Task: estimate the DFT-PBEsol result for the (100) surface of Ti2Ag3 (space group P4/nmm) (8.3 Å film) (remark: doubtful).
Answer: total magnetic moment per atom 0.03 μB per atom

Task: estimate the DFT-HSE06 result for AlPdIrZr(110) surface (space group F-43m, cubic) (film thickness 4.5 Å).
Answer: calculated band gap 0.00 eV

Q: What does DFT-PBEsol give for Ru₂Ti₃ (space group P4/mmm, tetragonal)?
A: The second-order elastic constant C33 is 310.4 GPa, the second-order elastic constant C44 is 88.33 GPa, the isotropic Poisson ratio (VRH) is 0.285, the isotropic aggregate V_P is 6.440 km s⁻¹, the S-wave velocity of the polycrystalline material is 3.531 km s⁻¹ and the Θ_D (elastic) is 479.8 K.

Q: What does DFT (LDA) give for Tl2Cu2HfS4 (space group C2/m) (remark: doubtful)?
A: The direction-averaged hole mass m_h (harmonic mean) is 0.745 m_0.